DFT results

formula & space group & theory & remark & result \\
\hline
SnTe2Se & Cmcm & r²SCAN+rVV10 & - & D(E_F) with spin-orbit interaction 0.37 per eV per atom \\
scandium nickel platinum silicide Sc2Ni3PtSi4 & P-4m2 & r²SCAN & - & D(E_F) with spin-orbit interaction 0.37 per eV per atom; atomisation energy per atom including spin-orbit effects 5.42 eV/atom \\
intermetallic Ta2FePd & P4/mmm & r²SCAN & - & D(E_F) with spin-orbit interaction 0.57 per eV per atom \\
intermetallic La11Ir4In9 & Cmmm & r²SCAN & - & D(E_F) with spin-orbit interaction 0.66 per eV per atom \\
intermetallic Hf6CoBi2 & P-62m & r²SCAN & - & D(E_F) with spin-orbit interaction 0.56 per eV per atom \\
RaAgAmSe3 & Cmcm & r²SCAN+rVV10 & - & D(E_F) with spin-orbit interaction 0.58 per eV per atom \\
NaCl-type plutonium monoantimonide & - & r²SCAN+rVV10 & - & D(E_F) with spin-orbit interaction 2.41 per eV per atom \\
intermetallic La2Rh3Au & R-3m & r²SCAN & - & D(E_F) with spin-orbit interaction 0.63 per eV per atom \\
yttrium scandium hafnium nitride YSc2HfN4 & P2/m & r²SCAN & - & D(E_F) with spin-orbit interaction 0.15 per eV per atom; atomisation energy per atom including spin-orbit effects 6.72 eV/atom \\
BaIrO2 & Cmcm & r²SCAN & - & D(E_F) with spin-orbit interaction 0.35 per eV per atom \\
intermetallic Cu2Au3Al & Cmmm & r²SCAN & - & D(E_F) with spin-orbit interaction 0.27 per eV per atom \\
rhodium zinc antimonide Rh3Zn2Sb & P-3m1 & r²SCAN & - & D(E_F) with spin-orbit interaction 0.45 per eV per atom \\
Ca6Sn2ON & Fm-3m & r²SCAN & - & D(E_F) with spin-orbit interaction 0.43 per eV per atom \\
intermetallic Ca2Ni3CuSn4 & P-4m2 & r²SCAN & - & D(E_F) with spin-orbit interaction 0.48 per eV per atom \\
intermetallic Tb5CuBi3 & P-62m & r²SCAN+rVV10 & 4f levels left out & D(E_F) with spin-orbit interaction 0.78 per eV per atom \\
intermetallic Ta2Ni2Zn & P4/mbm & r²SCAN & - & D(E_F) with spin-orbit interaction 0.61 per eV per atom; atomisation energy per atom including spin-orbit effects 5.30 eV/atom \\
HfCo3B2 & P6/mmm & r²SCAN & - & D(E_F) with spin-orbit interaction 0.33 per eV per atom; atomisation energy per atom including spin-orbit effects 5.87 eV/atom \\
2H-vanadium ditelluride & - & r²SCAN+rVV10 & - & D(E_F) with spin-orbit interaction 0.36 per eV per atom \\
intermetallic ScAu8Zn2 & C2/m & r²SCAN & - & D(E_F) with spin-orbit interaction 0.22 per eV per atom \\
intermetallic La2Zn3Sn6 & Cmcm & r²SCAN & - & D(E_F) with spin-orbit interaction 0.22 per eV per atom \\
zirconium gallium telluride Zr6GaTe & I4/mmm & r²SCAN & - & D(E_F) with spin-orbit interaction 1.05 per eV per atom \\
intermetallic Rh7Ir4Pt & P-1 & r²SCAN & - & D(E_F) with spin-orbit interaction 1.09 per eV per atom; atomisation energy per atom including spin-orbit effects 5.66 eV/atom \\
intermetallic ScZrPtGa & Amm2 & r²SCAN & - & D(E_F) with spin-orbit interaction 0.66 per eV per atom \\
Zr5Si2Bi2 & Cmce & r²SCAN & - & D(E_F) with spin-orbit interaction 0.65 per eV per atom \\
intermetallic ZrAu4Al2 & Pnma & r²SCAN & - & D(E_F) with spin-orbit interaction 0.36 per eV per atom \\
intermetallic Sc2MgIr4Ga & P4/mmm & r²SCAN & - & D(E_F) with spin-orbit interaction 0.28 per eV per atom \\
Hf2W2C3 & C2/m & r²SCAN & - & D(E_F) with spin-orbit interaction 0.34 per eV per atom; atomisation energy per atom including spin-orbit effects 7.73 eV/atom \\
intermetallic LaPtAuIn2 & P4/nmm & r²SCAN & - & D(E_F) with spin-orbit interaction 0.57 per eV per atom \\
CuPtPSe2 & Cmc2_1 & r²SCAN & - & D(E_F) with spin-orbit interaction 0.07 per eV per atom \\
intermetallic TaCr & P6_3/mmc & r²SCAN & - & D(E_F) with spin-orbit interaction 0.66 per eV per atom; atomisation energy per atom including spin-orbit effects 5.40 eV/atom \\
intermetallic La3Mg3Ir2Pt & P-62m & r²SCAN & - & D(E_F) with spin-orbit interaction 0.48 per eV per atom; atomisation energy per atom including spin-orbit effects 4.59 eV/atom \\
intermetallic ScTa5Ru6 & Cmmm & r²SCAN & - & D(E_F) with spin-orbit interaction 0.82 per eV per atom; atomisation energy per atom including spin-orbit effects 6.98 eV/atom \\